Relaxed structures from a DFT study of Co(CO)3(NO) adsorbed on Al/Co-terminated CoAl(110) precovered with 4.4 H per nm²

They can include metastable forms and reference structures, such as a clean host or a free molecule. Learned potentials proposed many of the starting structures, and made any amorphous part.

A slab (Al32C3Co33H4NO4), relaxed in rev-vdW-DF2 with the first 32 atoms held:
77
Lattice="9.8332 0 0 -3.2777 9.2708 0 0 0 25" pbc="T T F"
Al 0 0 6
Co 2.458 0 6
Al 4.917 0 6
Co 7.375 0 6
Co -0.819 2.318 6
Al 1.639 2.318 6
Co 4.097 2.318 6
Al 6.555 2.318 6
Al -1.639 4.635 6
Co 0.819 4.635 6
Al 3.278 4.635 6
Co 5.736 4.635 6
Co -2.458 6.953 6
Al 0 6.953 6
Co 2.458 6.953 6
Al 4.917 6.953 6
Co 0.819 1.159 8.007
Al 3.278 1.159 8.007
Co 5.736 1.159 8.007
Al 8.194 1.159 8.007
Al 0 3.477 8.007
Co 2.458 3.477 8.007
Al 4.917 3.477 8.007
Co 7.375 3.477 8.007
Co -0.819 5.794 8.007
Al 1.639 5.794 8.007
Co 4.097 5.794 8.007
Al 6.555 5.794 8.007
Al -1.639 8.112 8.007
Co 0.819 8.112 8.007
Al 3.278 8.112 8.007
Co 5.736 8.112 8.007
Co 2.454 0.001 10.014
Al 4.911 -0.001 10.023
Co -0.799 2.296 10.024
Al 1.651 2.326 10.025
Co 4.108 2.348 9.991
Al 6.576 2.318 9.986
Co 0.833 4.623 10.029
Co 5.739 4.637 9.994
Al 8.199 4.606 9.984
Al 3.272 4.66 10.032
Al 4.906 6.95 9.972
Co 7.377 6.932 10.002
Co 2.433 6.976 10.03
Al 6.552 9.245 10.012
Co 4.093 9.269 10.005
Al -0.008 6.961 10.053
Co 0.851 1.131 11.944
Co -0.86 5.653 11.929
Co 4.124 5.881 11.948
Co 5.652 8.011 11.933
Co 5.816 1.227 11.98
Al 3.447 1.285 11.986
Co 7.371 3.44 11.987
Al 8.273 1.098 12.118
Al 4.927 3.543 12.067
Co 2.481 3.577 12.118
Al 1.617 5.819 12.118
Al 6.551 5.753 12.083
Al -1.758 8 12.123
Co 0.806 8.105 12.089
Al 3.255 8.144 12.093
Al 0.015 3.403 12.155
H 5.132 0.019 12.921
H 6.734 2.228 12.993
H 8.091 4.645 12.957
H 5.087 6.827 12.997
N 2.176 0.746 13.201
O -0.708 8.558 13.504
C 2.736 3.639 13.908
Co 1.277 2.066 14.168
C 0.035 3.089 14.891
O 3.226 4.093 14.88
O -0.745 3.671 15.516
C 1.855 1.517 15.739
O 2.204 1.129 16.762

A slab (Al32C3Co33H4NO4), relaxed in rev-vdW-DF2 with the first 32 atoms held:
77
Lattice="9.8332 0 0 -3.2777 9.2708 0 0 0 25" pbc="T T F"
Al 0 0 6
Co 2.458 0 6
Al 4.917 0 6
Co 7.375 0 6
Co -0.819 2.318 6
Al 1.639 2.318 6
Co 4.097 2.318 6
Al 6.555 2.318 6
Al -1.639 4.635 6
Co 0.819 4.635 6
Al 3.278 4.635 6
Co 5.736 4.635 6
Co -2.458 6.953 6
Al 0 6.953 6
Co 2.458 6.953 6
Al 4.917 6.953 6
Co 0.819 1.159 8.007
Al 3.278 1.159 8.007
Co 5.736 1.159 8.007
Al 8.194 1.159 8.007
Al 0 3.477 8.007
Co 2.458 3.477 8.007
Al 4.917 3.477 8.007
Co 7.375 3.477 8.007
Co -0.819 5.794 8.007
Al 1.639 5.794 8.007
Co 4.097 5.794 8.007
Al 6.555 5.794 8.007
Al -1.639 8.112 8.007
Co 0.819 8.112 8.007
Al 3.278 8.112 8.007
Co 5.736 8.112 8.007
Co 7.375 0 10.002
Co -0.794 2.295 10.031
Al 1.654 2.31 10.039
Al 6.577 2.334 9.969
Co 4.101 2.355 9.991
Co 0.835 4.608 10.03
Co 5.733 4.646 9.995
Al 8.197 4.609 9.985
Al 3.269 4.662 10.033
Al -0.008 6.945 10.036
Co 7.37 6.938 10.004
Co 2.435 6.971 10.026
Al 4.903 6.963 9.976
Al 6.556 9.248 10.001
Co -0.83 9.264 10.019
Al 1.638 9.267 10.038
Co 5.859 1.29 11.923
Co -0.863 5.656 11.927
Co 4.128 5.918 11.949
Co 0.834 1.102 12.002
Al 3.504 1.236 11.979
Co 7.377 3.461 11.994
Co 0.777 8.047 12.035
Co 5.673 8.059 11.981
Al 8.224 1.138 12.077
Co 2.488 3.563 12.124
Al 4.921 3.559 12.054
Al 1.616 5.804 12.108
Al 6.55 5.765 12.083
Al -1.721 7.965 12.128
Al 3.204 8.195 12.127
Al 0.019 3.404 12.156
H 6.332 9.254 12.906
H 6.413 2.474 12.991
H -1.595 4.547 12.961
H 5.102 6.848 13.009
N 2.234 0.764 13.211
O -0.681 8.579 13.504
C 2.808 3.637 13.911
Co 1.393 2.112 14.193
O 3.351 4.119 14.844
C 0.177 3.156 14.934
O -0.587 3.755 15.563
C 1.98 1.538 15.751
O 2.344 1.139 16.764

A slab (Al32C3Co33H4NO4), relaxed in rev-vdW-DF2 with the first 32 atoms held:
77
Lattice="9.8332 0 0 -3.2777 9.2708 0 0 0 25" pbc="T T F"
Al 0 0 6
Co 2.458 0 6
Al 4.917 0 6
Co 7.375 0 6
Co -0.819 2.318 6
Al 1.639 2.318 6
Co 4.097 2.318 6
Al 6.555 2.318 6
Al -1.639 4.635 6
Co 0.819 4.635 6
Al 3.278 4.635 6
Co 5.736 4.635 6
Co -2.458 6.953 6
Al 0 6.953 6
Co 2.458 6.953 6
Al 4.917 6.953 6
Co 0.819 1.159 8.007
Al 3.278 1.159 8.007
Co 5.736 1.159 8.007
Al 8.194 1.159 8.007
Al 0 3.477 8.007
Co 2.458 3.477 8.007
Al 4.917 3.477 8.007
Co 7.375 3.477 8.007
Co -0.819 5.794 8.007
Al 1.639 5.794 8.007
Co 4.097 5.794 8.007
Al 6.555 5.794 8.007
Al -1.639 8.112 8.007
Co 0.819 8.112 8.007
Al 3.278 8.112 8.007
Co 5.736 8.112 8.007
Co 7.367 0 10.007
Co -0.798 2.299 10.02
Al 1.662 2.322 10.019
Co 4.108 2.342 9.998
Al 6.581 2.329 9.97
Al -1.631 4.613 9.99
Co 0.834 4.619 10.022
Co 5.74 4.642 9.993
Al 3.28 4.654 10.028
Co 7.373 6.934 10.007
Al -0.016 6.955 10.025
Co 2.426 6.971 10.03
Al 4.899 6.956 9.967
Al 6.548 9.248 10.02
Co -0.826 9.265 10.023
Al 1.632 9.264 10.058
Co 0.861 1.163 11.937
Co 5.883 1.301 11.94
Co 4.123 5.907 11.943
Co 5.615 8.011 11.937
Al 3.515 1.231 12.01
Co 7.374 3.46 11.983
Co -0.839 5.714 11.961
Al 8.294 1.103 12.127
Al 0.011 3.427 12.132
Co 2.484 3.561 12.11
Al 4.921 3.558 12.068
Al 1.668 5.774 12.071
Al 6.557 5.76 12.085
Co 0.703 7.998 12.101
Al 3.18 8.186 12.131
Al -1.814 8.024 12.158
H 8.138 4.641 12.943
H 6.804 2.226 13.009
H 0.211 6.538 12.968
H 5.087 6.825 13.009
N 2.174 0.806 13.199
O -0.756 8.628 13.524
C 2.743 3.635 13.906
Co 1.276 2.132 14.155
C 0.048 3.175 14.876
O 3.253 4.107 14.861
O -0.719 3.774 15.5
C 1.81 1.551 15.73
O 2.132 1.144 16.754

A slab (Al32C3Co33H4NO4), relaxed in rev-vdW-DF2 with the first 32 atoms held:
77
Lattice="9.8332 0 0 -3.2777 9.2708 0 0 0 25" pbc="T T F"
Al 0 0 6
Co 2.458 0 6
Al 4.917 0 6
Co 7.375 0 6
Co -0.819 2.318 6
Al 1.639 2.318 6
Co 4.097 2.318 6
Al 6.555 2.318 6
Al -1.639 4.635 6
Co 0.819 4.635 6
Al 3.278 4.635 6
Co 5.736 4.635 6
Co -2.458 6.953 6
Al 0 6.953 6
Co 2.458 6.953 6
Al 4.917 6.953 6
Co 0.819 1.159 8.007
Al 3.278 1.159 8.007
Co 5.736 1.159 8.007
Al 8.194 1.159 8.007
Al 0 3.477 8.007
Co 2.458 3.477 8.007
Al 4.917 3.477 8.007
Co 7.375 3.477 8.007
Co -0.819 5.794 8.007
Al 1.639 5.794 8.007
Co 4.097 5.794 8.007
Al 6.555 5.794 8.007
Al -1.639 8.112 8.007
Co 0.819 8.112 8.007
Al 3.278 8.112 8.007
Co 5.736 8.112 8.007
Al 4.914 0.001 10.004
Co 7.374 -0.001 10.001
Al 1.639 2.334 10.023
Co 4.079 2.318 10.033
Al 6.55 2.305 9.982
Co 9.011 2.311 10.001
Co 0.834 4.63 10.021
Al 3.285 4.645 10.025
Co 5.742 4.631 9.995
Al 8.196 4.625 10.029
Al 4.928 6.946 9.967
Co -2.448 6.954 10.021
Al 0.007 6.967 9.976
Co 2.472 6.956 9.984
Al -3.275 9.262 10.042
Co 2.448 0.001 10.072
Co 7.283 3.369 11.947
Co -0.742 5.882 11.92
Co 4.173 5.877 11.937
Co 5.665 8.004 11.929
Co 5.749 1.175 11.995
Co 0.793 1.268 11.959
Co 0.861 8.063 11.952
Al 8.244 1.1 12.116
Al 3.332 1.164 12.134
Al -0.084 3.522 12.13
Al 4.887 3.514 12.069
Co 2.471 3.563 12.101
Al 6.642 5.724 12.12
Al 1.703 5.806 12.075
Al 3.274 8.127 12.077
Al -1.694 8.073 12.298
H 4.879 0.03 12.916
H 6.715 2.156 12.996
H 0.16 6.833 12.963
H 5.118 6.807 12.996
N 1.91 0.896 13.395
C 2.78 3.626 13.901
O -1.529 8.865 13.933
Co 1.137 2.434 14.133
C 0.069 3.704 14.763
O 3.413 4.018 14.82
O -0.58 4.446 15.368
C 1.43 1.837 15.772
O 1.607 1.442 16.834

A slab (Al32C3Co33H4NO4), relaxed in rev-vdW-DF2 with the first 32 atoms held:
77
Lattice="9.8332 0 0 -3.2777 9.2708 0 0 0 25" pbc="T T F"
Al 0 0 6
Co 2.458 0 6
Al 4.917 0 6
Co 7.375 0 6
Co -0.819 2.318 6
Al 1.639 2.318 6
Co 4.097 2.318 6
Al 6.555 2.318 6
Al -1.639 4.635 6
Co 0.819 4.635 6
Al 3.278 4.635 6
Co 5.736 4.635 6
Co -2.458 6.953 6
Al 0 6.953 6
Co 2.458 6.953 6
Al 4.917 6.953 6
Co 0.819 1.159 8.007
Al 3.278 1.159 8.007
Co 5.736 1.159 8.007
Al 8.194 1.159 8.007
Al 0 3.477 8.007
Co 2.458 3.477 8.007
Al 4.917 3.477 8.007
Co 7.375 3.477 8.007
Co -0.819 5.794 8.007
Al 1.639 5.794 8.007
Co 4.097 5.794 8.007
Al 6.555 5.794 8.007
Al -1.639 8.112 8.007
Co 0.819 8.112 8.007
Al 3.278 8.112 8.007
Co 5.736 8.112 8.007
Al 0.006 0.007 9.989
Co 2.456 0.013 9.988
Al 1.63 2.323 9.994
Co 4.095 2.32 10.014
Al 6.542 2.308 10.028
Co 8.998 2.331 10.012
Al 3.269 4.628 9.987
Co 5.737 4.615 10.043
Al 8.183 4.642 10.01
Co -2.44 6.942 10.025
Co 2.458 6.947 10.012
Al 0.011 6.963 10.033
Al 4.926 6.951 10.023
Al 1.647 9.265 9.957
Co 4.105 9.264 9.99
Co 0.81 4.655 10.057
Co 5.7 1.026 11.916
Co 4.07 5.712 11.927
Co 0.901 8.208 11.916
Co 0.81 1.16 11.993
Co 7.355 3.43 12.037
Co 2.437 3.466 11.966
Co 5.819 8.187 11.961
Al 8.146 1.143 12.069
Al 3.252 1.17 12.065
Al -0.034 3.448 12.055
Al 6.509 5.842 12.123
Co -0.825 5.866 12.073
Al 3.374 8.051 12.116
Al -1.58 8.159 12.066
Al 4.876 3.4 12.213
Al 1.694 5.848 12.229
H 1.503 2.425 12.945
H 3.315 4.58 12.938
H 4.727 0.129 12.993
H 9.703 0.137 12.982
C 6.631 3.615 13.686
N -0.183 5.551 13.662
O 1.019 5.708 14.086
O 5.523 3.345 14.177
Co 8.157 4.62 14.183
C -0.956 3.443 15.3
C 7.221 5.694 15.261
O 6.671 6.341 16.036
O -0.539 2.69 16.063

A slab (Al32C3Co33H4NO4), relaxed in rev-vdW-DF2 with the first 32 atoms held:
77
Lattice="9.8332 0 0 -3.2777 9.2708 0 0 0 25" pbc="T T F"
Al 0 0 6
Co 2.458 0 6
Al 4.917 0 6
Co 7.375 0 6
Co -0.819 2.318 6
Al 1.639 2.318 6
Co 4.097 2.318 6
Al 6.555 2.318 6
Al -1.639 4.635 6
Co 0.819 4.635 6
Al 3.278 4.635 6
Co 5.736 4.635 6
Co -2.458 6.953 6
Al 0 6.953 6
Co 2.458 6.953 6
Al 4.917 6.953 6
Co 0.819 1.159 8.007
Al 3.278 1.159 8.007
Co 5.736 1.159 8.007
Al 8.194 1.159 8.007
Al 0 3.477 8.007
Co 2.458 3.477 8.007
Al 4.917 3.477 8.007
Co 7.375 3.477 8.007
Co -0.819 5.794 8.007
Al 1.639 5.794 8.007
Co 4.097 5.794 8.007
Al 6.555 5.794 8.007
Al -1.639 8.112 8.007
Co 0.819 8.112 8.007
Al 3.278 8.112 8.007
Co 5.736 8.112 8.007
Co 7.365 0 10.008
Co -0.799 2.301 10.02
Al 1.661 2.323 10.019
Co 4.106 2.344 9.998
Al 6.581 2.329 9.971
Co 0.833 4.619 10.023
Co 5.738 4.641 9.993
Al 8.201 4.613 9.99
Al 3.279 4.655 10.027
Co 7.374 6.934 10.006
Al -0.016 6.954 10.025
Co 2.426 6.971 10.031
Al 4.899 6.956 9.968
Al 6.546 9.249 10.021
Co -0.826 9.264 10.022
Al 1.631 9.264 10.057
Co 0.864 1.161 11.936
Co 5.887 1.293 11.939
Co 4.126 5.904 11.944
Co 5.617 8.011 11.938
Al 3.513 1.228 12.005
Co 7.38 3.458 11.984
Co -0.839 5.711 11.961
Al 8.292 1.108 12.132
Al 0.011 3.424 12.136
Co 2.487 3.559 12.112
Al 4.919 3.556 12.062
Al 1.67 5.773 12.07
Al 6.558 5.761 12.08
Co 0.704 7.997 12.101
Al 3.181 8.185 12.135
Al -1.812 8.023 12.157
H 8.136 4.645 12.946
H 6.434 2.471 13.008
H 0.214 6.537 12.965
H 5.089 6.823 13.009
N 2.176 0.803 13.199
O -0.752 8.625 13.523
C 2.723 3.647 13.91
Co 1.271 2.121 14.157
C 0.015 3.13 14.878
O 3.213 4.132 14.868
O -0.778 3.696 15.501
C 1.823 1.556 15.732
O 2.157 1.159 16.757

A slab (Al32Co32H4), relaxed in rev-vdW-DF2 with the first 32 atoms held:
68
Lattice="9.8332 0 0 -3.2777 9.2708 0 0 0 25" pbc="T T F"
Al 0 0 6
Co 2.458 0 6
Al 4.917 0 6
Co 7.375 0 6
Co -0.819 2.318 6
Al 1.639 2.318 6
Co 4.097 2.318 6
Al 6.555 2.318 6
Al -1.639 4.635 6
Co 0.819 4.635 6
Al 3.278 4.635 6
Co 5.736 4.635 6
Co -2.458 6.953 6
Al 0 6.953 6
Co 2.458 6.953 6
Al 4.917 6.953 6
Co 0.819 1.159 8.007
Al 3.278 1.159 8.007
Co 5.736 1.159 8.007
Al 8.194 1.159 8.007
Al 0 3.477 8.007
Co 2.458 3.477 8.007
Al 4.917 3.477 8.007
Co 7.375 3.477 8.007
Co -0.819 5.794 8.007
Al 1.639 5.794 8.007
Co 4.097 5.794 8.007
Al 6.555 5.794 8.007
Al -1.639 8.112 8.007
Co 0.819 8.112 8.007
Al 3.278 8.112 8.007
Co 5.736 8.112 8.007
Al 4.915 0.013 10.002
Co 7.372 0.004 10.006
Al 1.639 2.317 10.016
Co 4.104 2.322 10.005
Al 6.556 2.318 10.017
Co 9.007 2.313 10.006
Co 0.813 4.639 10.005
Al 3.273 4.648 10.016
Co 5.739 4.631 10.005
Al 8.197 4.621 10.001
Co -2.454 6.941 10.004
Al 0 6.953 10.05
Co 2.454 6.964 10.005
Al 4.916 6.953 9.995
Al -3.272 9.258 10.016
Co -0.812 9.267 10.004
Co 0.819 1.129 11.938
Co 2.46 3.506 11.938
Co 5.727 1.174 12.008
Co 7.383 3.463 12.008
Co -0.859 5.704 11.978
Co 4.114 5.841 11.965
Co 5.717 8.067 11.964
Co 0.858 8.202 11.977
Al 8.229 1.121 12.12
Al 3.238 1.208 12.122
Al 0.04 3.427 12.123
Al 4.882 3.514 12.118
Al 1.629 5.818 12.143
Al 6.549 5.783 12.073
Al -1.629 8.087 12.141
Al 3.286 8.123 12.079
H 6.564 2.312 12.96
H 8.029 4.702 12.989
H 5.001 6.892 12.96
H 1.795 9.211 12.989
